Computed values

Q: What does r2SCAN give for ScAg$_3$Zn$_4$ (P4/mmm)?
A: The first-neighbor distance r(Ag–Zn) is 2.71 Å and the first-neighbor distance r(Sc–Zn) is 2.81 Å.